{"compound": "elementary step SiCl2I* → SiClI* + Cl* at the Co/Si-terminated (110) surface of CoSi2", "method": "optB88-vdW//rev-vdW-DF2", "remark": "the same calculation in rev-vdW-DF2 missed its lab check", "activation barrier from the adsorbed reactant [eV]": 0.39}
{"compound": "the reaction Ir(CH2CHCH2)(CO)3* → Ir(CH2CHCH2)(CO)2* + CO* on Ir(111) precovered with 5.6 NH per nm²", "system": "1.61 nm² cell", "method": "r2SCAN+rVV10//rev-vdW-DF2", "remark": "the same calculation in rev-vdW-DF2 missed its lab check on clean surfaces' barriers; a bond is so stretched that an adsorbate may be little more than its pieces; a ligand is bound by another atom than usual; the layer rearranges into a higher form than its reference, and a lower one may exist; an adsorbed state may be short-lived; the layer has a lower arrangement that the search missed; the search may have missed a lower arrangement of the layer", "activation barrier from the adsorbed reactant [eV]": 0.03}
{"compound": "the reaction AlH3(N(CH3)3)* → AlH2(N(CH3)3)* + H* on Mo(110) precovered with 2.3 (Cp) per nm²", "system": "1.75 nm² cell", "method": "rev-vdW-DF2", "remark": "this method missed its lab check on clean surfaces' barriers; it may split as it lands", "activation barrier from the adsorbed reactant [eV]": 0.12}
{"compound": "elementary step CH2CNH* → CH2CN* + H* at the Al/Ru-terminated (110) surface of RuAl", "method": "RPBE//rev-vdW-DF2", "activation barrier from the adsorbed reactant [eV]": 1.29, "energy of the transition state relative to the gas-phase reactant [eV]": -0.29}
{"compound": "the reaction Ru(chd)(CO)3* → Ru(chd)(CO)2* + CO* on Ru(10-15) precovered with 5.9 NH per nm²", "system": "1.69 nm² cell, chd: 1,3-cyclohexadiene", "method": "rev-vdW-DF2", "remark": "this method missed its lab check on clean surfaces' barriers; the layer rearranges into a higher form than its reference, and a lower one may exist; an adsorbed state may be short-lived; the search may have missed a lower arrangement of the layer", "activation barrier from the adsorbed reactant [eV]": 0.20}
{"compound": "CH2C(C)CH–H bond-breaking step CH2C(C)CH2* → CH2C(C)CH* + H* on Al-terminated D023-ZrAl3(110)", "method": "rev-vdW-DF2", "remark": "this method missed its lab check", "activation barrier from the adsorbed reactant [eV]": 1.31}
{"compound": "reaction W(cyclo[CCHCHCHCHCH])* → W* + cyclo[CCHCHCHCHCH]* on Si-terminated tetragonal WSi2(112) precovered with 14.5 Si per nm²", "system": "in-plane cell area 1.24 nm²", "method": "r2SCAN+rVV10//rev-vdW-DF2", "remark": "the same calculation in rev-vdW-DF2 missed its lab check on clean surfaces' barriers; the surface itself rearranges; the layer rearranges into a higher form than its reference, and a lower one may exist; the search may have missed a lower arrangement of the layer", "activation barrier from the adsorbed reactant [eV]": 0.73}
{"compound": "reaction Si2H6* → 2 SiH3* on Si-terminated tetragonal MoSi2(112) precovered with 1.8 C6H6 per nm²", "system": "in-plane cell area 1.65 nm²", "method": "rev-vdW-DF2", "remark": "this method missed its lab check on clean surfaces' barriers", "activation barrier from the adsorbed reactant [eV]": 0.98, "energy of the transition state relative to the gas-phase reactant [eV]": 0.47}
{"compound": "RhCl(CO)2* → RhCl(CO)* + CO* on Rh(211) precovered with 10.3 B atoms/nm²", "system": "in-plane cell area 1.07 nm²", "method": "rev-vdW-DF2", "remark": "this method missed its lab check on clean surfaces' barriers; it may split as it lands", "activation barrier from the adsorbed reactant [eV]": 0.21}
{"compound": "reaction Al(iPr-amd)* → Al* + iPr-amd* on Al-terminated Ni2Al3(10-11)", "system": "iPr-amd: N,N'-diisopropylacetamidinate", "method": "rev-vdW-DF2", "remark": "this method missed its lab check; DFT didn't follow the whole path", "activation barrier from the adsorbed reactant [eV]": 0.83}
{"compound": "reaction Ni(Me-amd)* → Ni* + Me-amd* on Al-terminated NiAl(100)", "system": "Me-amd: N,N'-dimethylacetamidinate", "method": "rev-vdW-DF2", "remark": "this method missed its lab check; an earlier saddle may be higher", "activation barrier from the adsorbed reactant [eV]": 0.57}
{"compound": "the reaction CHC* → C2* + H* on Al/Cu-terminated θ-CuAl2(101)", "method": "optB88-vdW//rev-vdW-DF2", "remark": "the same calculation in rev-vdW-DF2 missed its lab check; the surface itself rearranges", "activation barrier from the adsorbed reactant [eV]": 1.35}
{"compound": "reaction Ni(iPr-amd)2* → Ni(CH3CH(CH3)NC(CH2)NCH(CH3)CH3)(iPr-amd)* + H* on Ni/Si-terminated NiSi(111) precovered with 3.9 CH3 per nm²", "system": "1.54 nm² cell, iPr-amd: N,N'-diisopropylacetamidinate", "method": "rev-vdW-DF2", "remark": "this method missed its lab check on clean surfaces' barriers; an adsorbed state may be short-lived; the surface itself rearranges; the layer rearranges into a higher form than its reference, and a lower one may exist", "activation barrier from the adsorbed reactant [eV]": 1.48}
{"compound": "reaction Ti(N(CH3)2)2Cl2* → Ti(CH3NCH2)(N(CH3)2)Cl2* + H* on Al-terminated γ-TiAl(110) precovered with 6.6 H per nm²", "system": "in-plane cell area 1.37 nm²", "method": "RPBE//rev-vdW-DF2", "remark": "the layer rearranges into a lower form than its reference; the layer has a lower arrangement that the search missed; counts from the reactant's rearranged layer; the top may be too high, as its layer is in a higher form than the reactant's", "activation barrier from the adsorbed reactant [eV]": 1.76}